Calculations on a (110) slab of calcium metavanadate (C2/m) with DFT (r2SCAN) yield a surface energy of 0.58 J/m². With G₀W₀@r2SCAN, we obtain for CsGeHgRb (Ama2) an electrons' onset of fast impact ionisation by G0W0 of 2.5 eV, a holes' onset of fast impact ionisation by G0W0 of 1.4 eV, a lifetime of electrons 15 eV above the conduction bottom by G0W0 of 0.46 fs and a calculated band gap by G0W0, as the ionisation rates use it of 0.94 eV. With Boltzmann equation in the hybrid HSE06, we obtain for Al2S3 (I41/amd) (temperature: 300) a mean lattice thermal conductivity in HSE06 at 300 K of 6.19 W/(m K), a lattice thermal conductivity in its worst direction at 300 K by the Boltzmann equation in HSE06 of 6.11 W/(m K), a ratio of the best direction's lattice thermal conductivity to the worst's at 300 K by the Boltzmann equation in HSE06 of 1.02, a mean width of the phonons, as a share of their frequency, in HSE06 at 300 K of 1.5 % and a share of the lattice thermal conductivity that is tunnelling between modes at 300 K by the Boltzmann equation in HSE06 of 9.93 %. Calculations on a (111) slab of silver niobate (C2/m) with DFT (r2SCAN) (remark: perhaps lowered by a distortion) yield a surface energy of 0.67 J/m². With r2SCAN+rVV10, we obtain for AgAlGeSe4 (I-4) a lattice thermal conductivity in its best direction at 300 K by the Boltzmann equation in r2SCAN of 2.22 W/(m K). With G₀W₀@r2SCAN, with spin-orbit coupling where it matters, at 300 K, we obtain for kyanite-type Al$_2$GeO$_5$ (start: r²SCAN, carriers: holes) a density-of-states mass of the holes by G0W0 of 4.35 mₑ. Calculations on MoO$_3$Sm (Pnma) with r2SCAN+U yield a volume of 12.8 Å³ per atom. Calculations on a (111) slab of AlNiTa (F$\bar{4}$3m) (no spin) with DFT (r2SCAN) (remark: may be polar) yield a surface energy of 2.43 J/m². Calculations on the (031) surface of Cu6Be2Si3 (Ibam) with DFT (r2SCAN) (remark: perhaps lowered by a distortion) yield a surface energy of 0.81 J/m². Calculations on CuPS (P6$_1$) with r2SCAN+rVV10 yield a shear modulus of 45 GPa and a Young's modulus of 116 GPa. With r2SCAN+U, we obtain for orthorhombic AlBNiO₄ (Pnma, #62) a largest atomic moment of 1.71 μB, a magnetisation of 0.00 T and a lead of parallel spins over the best other order of -4 meV per magnetic atom. With DFT (r2SCAN), we obtain for B$_3$NSc$_3$ (P$\bar{3}$m1) (no spin) a calculated band gap of 0.00 eV. With DFT (r2SCAN), we obtain for rock-salt YSb (Fm-3m) a calculated band gap of 0.00 eV. Calculations on BiS$_4$Sb (C2/m) with r2SCAN+rVV10 yield a volume of 24.0 Å³ per atom. With HSE06 with independent particles, we obtain for yttrium chromate(V) (I4$_1$/a) (wavelength: 193) an absorption coefficient at 193 nm on HSE06's bands of 58.92 per μm and an electronic permittivity by independent particles on HSE06's bands of 4.77. With r2SCAN+rVV10, we obtain for AsTe$_2$ (C2) a density of 5.79 g/cm³, an energy above competing phases of 49 meV/atom and a cohesive energy of 2.65 eV/atom. Calculations on ilmenite-type zinc metagermanate (R$\bar{3}$) (temperature: 300, grain: 20) with DFT (r2SCAN) yield a lattice thermal conductivity in its best direction at 300 K by the Boltzmann equation in r2SCAN of 11.17 W/(m K), a mean lattice thermal conductivity with one isotope of each element at 300 K by the Boltzmann equation in r2SCAN of 10.06 W/(m K), a share of the heat-carrying phonons' scattering that is by four-phonon collisions at 300 K by the Boltzmann equation in r2SCAN of 10.7 %, a free path beyond which half of the heat is carried at 300 K by the Boltzmann equation in r2SCAN of 47.3 nm, a lattice thermal conductivity along a at 300 K by the Boltzmann equation in r2SCAN of 11.17 W/(m K) and a lattice thermal conductivity along b at 300 K by the Boltzmann equation in r2SCAN of 11.17 W/(m K). Calculations on KNbTe$_2$ (P6$_3$/mmc) with r2SCAN+rVV10 yield a net moment of 0.00 μB per atom. Calculations on a (10$\bar{1}$1) slab of CdCs$_6$Pb$_6$Tl$_6$ (R$\bar{3}$) with DFT (r2SCAN) yield a surface energy of 0.16 J/m². With HSE06 with spin-orbit coupling, we obtain for AgBiC$_2$O$_6$ (R3m) an excess of the least direct gap over the band gap with spin-orbit coupling in HSE06 of 0.26 eV, an overall share of the valence edge's spins on one axis in HSE06 of 48 %, a valley splitting of the valence edge in HSE06 of 0.000 meV, a share of Rashba's pattern in the conduction edge's spins in HSE06 of 0.00 % and a share of Rashba's pattern in the valence edge's spins in HSE06 of 86 %. With r2SCAN+rVV10, we obtain for LiMgO$_3$Ta (Cm) a net moment of 0.00 μB per atom. With DFT (r2SCAN), we obtain for CaLaO$_2$ (R$\bar{3}$m) a contrast of the reflectance between polarisations at 633 nm of 16 points, a mean ε2 of the transitions between bands from 800 to 2500 nm of 3.0, a mean absorption of a small sphere in water from 700 to 1350 nm of 13.6 μm² per μm³ and a mean absorption of a small sphere in water from 400 to 700 nm of 33.2 μm² per μm³. With DFT (r2SCAN), we obtain for BrF$_3$HSiY (Cmcm) a volume of 20.7 Å³ per atom. Calculations on B$_6$MoRe$_2$ (Cmcm) (element: B) with DFT (r2SCAN) yield a mean screening shift of B 1s of -0.07 eV.